{"compound": "TaMoN", "space_group": "P4/nmm", "system": "Li substitutional on Mo (Li_Mo), 25% Li", "method": "rev-vdW-DF2", "electronic density of states near the Fermi level (within about 0.4 eV) [states/eV per atom]": 0.436}
{"compound": "Ca3Al2P4", "space_group": "C2/c", "system": "As substituting for P (6-fold site), 1 in 16", "method": "hybrid DFT (HSE06)", "remark": "doubtful: it includes the strain energy of another functional's geometry", "substitution energy [eV]": 0.17}
{"compound": "IrNi4Zn5", "space_group": "P4/mmm", "system": "(110) surface, 4.1 Å film", "method": "BEEF-vdW", "remark": "doubtful", "electronic density of states near the Fermi level (within about 0.2 eV) [states/eV per atom]": 0.590}
{"compound": "In2Ga4As5Sb", "space_group": "Pm", "system": "neutral In vacancy (V_In) (next to 4 As), 24-atom cell, from the pure elements", "method": "rev-vdW-DF2", "remark": "doubtful: it includes the strain energy of another functional's geometry", "formation energy E_f [eV]": 2.31}
{"compound": "BaSrZnP2", "space_group": "Cmc2_1", "method": "DFT (PBEsol)", "calculated band-gap energy [eV]": 0.54}
{"compound": "β-Ge3N4", "system": "Au substitutional on Ge (Au_Ge), 1 in 18", "method": "DFT (r2SCAN)", "substitution energy [eV]": 7.16}
{"compound": "GaAl3As3Sb(11-20) surface", "space_group": "P3m1", "system": "10.2 Å film", "method": "HISS", "VBM depth below vacuum [eV]": 5.65}
{"compound": "Mg3Mn2SnBr18", "space_group": "P-1", "method": "hybrid DFT (HSE06)", "largest atomic spin magnetic moment [Bohr magnetons]": 3.688}